Calculated properties

- α-titanium: WC density of states within about 0.2 eV of the Fermi level 1.069 states/eV per atom, mean Fermi velocity 2.726 10⁵ m/s
- monoclinic VTiGeSi<sub>3</sub> in No. 5: RPBE density of states within about 0.2 eV of the Fermi level 0.344 states/eV per atom
- hexagonal hafnium(III) nitride in No. 187: GGA-PBEsol density of states within about 0.2 eV of the Fermi level 0.786 states/eV per atom, mean Fermi velocity 3.378 10⁵ m/s
- D03 SnCu<sub>3</sub>: PW91 density of states within about 0.2 eV of the Fermi level 0.214 states/eV per atom, mean Fermi velocity 12.37 10⁵ m/s
- monoclinic Ni<sub>2</sub>Pd<sub>2</sub>SiGe<sub>3</sub> in No. 6, +3% equibiaxial strain in (001): GGA-PBEsol density of states within about 0.2 eV of the Fermi level 0.300 states/eV per atom, energy relative to the unstrained cell 13.90 meV/atom, mean in-plane stress, positive in tension 5.122 GPa
- orthorhombic TiZrSi<sub>4</sub> in No. 22: r²SCAN density of states within about 0.2 eV of the Fermi level 0.324 states/eV per atom
- tetragonal MoWO<sub>6</sub> in No. 123, at a pressure of 12 GPa: LDA (remark: doubtful) density of states within about 0.2 eV of the Fermi level 0.084 states/eV per atom
- orthorhombic FeRu in No. 65: vdW-DF2 density of states within about 0.2 eV of the Fermi level 1.267 states/eV per atom, mean Fermi velocity 3.743 10⁵ m/s, spin polarisation near the Fermi level 7.10 %, largest spin moment on one atom 2.699 μB
- trigonal CuNiRu in No. 156, lattice parameters set to CoNiCu values: LDA density of states within about 0.2 eV of the Fermi level 0.993 states/eV per atom
- monoclinic Fe<sub>4</sub>BaKAs<sub>4</sub> in No. 12, +0.75% equibiaxial strain in (100): GGA-PBEsol density of states within about 0.2 eV of the Fermi level 0.810 states/eV per atom, spin polarisation near the Fermi level -36.05 %, largest spin moment on one atom 1.077 μB, energy relative to the unstrained cell 0.735 meV/atom, mean in-plane stress, positive in tension 0.725 GPa
- rhombohedral Ga<sub>5</sub>AsSb<sub>4</sub> in No. 160, +2% equibiaxial strain in (10-10): GGA-PBEsol density of states within about 0.2 eV of the Fermi level 0.028 states/eV per atom, energy relative to the unstrained cell 6.919 meV/atom, mean in-plane stress, positive in tension 2.078 GPa
- orthorhombic copper dialuminide in No. 38, at a pressure of 1.5 GPa: GGA-PBE (remark: doubtful) density of states within about 0.2 eV of the Fermi level 0.332 states/eV per atom
- monoclinic TiGeSi in No. 15, under uniaxial strain of +2% in the [001] direction: vdW-DF-C09 density of states within about 0.2 eV of the Fermi level 0.386 states/eV per atom
- VHfS<sub>4</sub>, free-standing 2D crystal, lattice parameters set to HfVSe<sub>4</sub> values: GGA-PBEsol density of states within about 0.2 eV of the Fermi level 0.569 states/eV per atom, spin polarisation near the Fermi level 97.89 %, largest spin moment on one atom 1.007 μB
- tetragonal VHfO<sub>4</sub> in No. 119: GGA-PBE density of states within about 0.2 eV of the Fermi level 0.583 states/eV per atom, spin polarisation near the Fermi level 98.60 %, largest spin moment on one atom 1.030 μB
- tetragonal Fe<sub>4</sub>Mn in No. 139, -1% equibiaxial strain in (001): SCAN density of states within about 0.2 eV of the Fermi level 0.857 states/eV per atom, spin polarisation near the Fermi level -34.61 %, largest spin moment on one atom 2.895 μB